DFT results

compound & case & method & remark & ⁷⁵As isotropic hfcc [MHz] & ⁷⁵As dipolar hyperfine coupling A$_{dip}$ (A∥ = A$_{iso}$ + 2A_dip) [MHz] \\
\hline
ZB gallium(III) arsenide & sulfur–vacancy complex (S$_{As}$–V$_{Ga}$), charge 0, spin 1, about Cs symmetry, nucleus: As with 3 Ga at 2.44 to 2.46 Å, with the most spin, mean of 2 alike & DD-PBE0 on HSE06 geometries & the ground state is unsure; the isotropic part lacks core polarization & 154 & 59.4 \\